monoclinic Ni₃Pt₂Co₂ (100) surface (No. 12), 4.0-Å-thick slab by PBEsol+DMFT → largest paramagnetic-state d-shell local moment at long times 1.780 Bohr magnetons, max. d-shell μ_inst 1.945 Bohr magnetons
tetragonal SnInLa₄Ge₄ (No. 83) by HSE06 (remark: doubtful: it includes the strain energy of another functional's geometry) → formation energy from the elements -0.89 eV per atom
orthorhombic Zn₂NiO₄ (No. 74), copper at the zinc position (Cu_Zn) (6-fold site), site fraction 1/8 by PBEsol → substitutional energy 1.46 eV
La3NiIn3Ge2 (P-62m), (10-10) surface, 19.4 Å film by optPBE-vdW → vacuum work function 3.09 eV
tetragonal Ti₂Te (100) surface (No. 139), 8.7-Å-thick slab by HSE06 → calculated energy band gap 0.00 eV
rock salt lead monoselenide, hafnium at the lead position (Hf_Pb), 3.7% Hf doping by r2SCAN → lattice parameter along the a axis 6.164 Å, ⟨dNN⟩ (dopant site, 6-fold coordination) 2.727 Å, ΔV/V (per-atom volumes) -0.673 %
cubic ordered Ba₀.₅Sr₀.₅Mg₂ (No. 216), neutral strontium monovacancy (V_Sr), 24-atom supercell, elemental reference states by r2SCAN+SOC (remark: doubtful) → formation energy E_f 1.68 eV
tetragonal Pt₂Hf (No. 139) by mBEEF → electronic DOS in a window of about ±0.2 eV centered on the Fermi energy 0.563 states/eV per atom, average Fermi velocity 4.345 10⁵ m/s
orthorhombic Pt₄Ni₂Fe (No. 71) by r2SCAN (remark: doubtful: it includes the strain energy of another functional's geometry) → ΔE_mix vs. Immm FeNi₆ and Immm FePt₆ -90.23 meV atom⁻¹
cubic Rh₄ScMg (No. 216) by r2SCAN+rVV10 → electronic DOS in a window of about ±0.4 eV centered on the Fermi energy 0.806 states/eV per atom
NbAu (Cmme), V substituting for Nb, 1 in 16 by HSE06 → substitutional energy 0.37 eV
monoclinic Al₂Zn₄Sc₃ (001) surface (No. 12), 14.5-Å-thick slab by r2SCAN+D3(BJ)-ATM → calculated energy band gap 0.00 eV
Ca3Au2AgIn3 (P-62m), (10-10) surface, 13.7 Å film by PBEsol (remark: doubtful) → electronic DOS in a window of about ±0.2 eV centered on the Fermi energy 0.495 states/eV per atom
Nb2C (Pnma), Ge substituting for C, 1 in 8 by r2SCAN → lattice parameter along the a axis 11.15 Å, unit-cell edge length b 3.149 Å, lattice parameter c 5.014 Å, ⟨dNN⟩ (dopant site, 6-fold coordination) 2.424 Å, ΔV/V (per-atom volumes) 4.267 %
Hf3Pt2NiAl3 (P-62m), (10-10) surface, 12.2 Å film by MACE-MPA-0 (machine-learned potential) → surface energy γ 1.88 J/m²
tetragonal Al₆Ga₂Sr (No. 123), germanium at the aluminum position (Ge_Al) (site 2 of 3), site fraction 1/24 by HSE06 → electronic DOS in a window of about ±0.4 eV centered on the Fermi energy 0.373 states/eV per atom